Simulation summary

| Crystal | Space group | Case | Functional | Cleavage energy [J/m²] |
|---|---|---|---|---|
| PtSe4 | P21/c | atomically thin sheet, 2-layer slab | r²SCAN+D3(BJ) | 0.44 |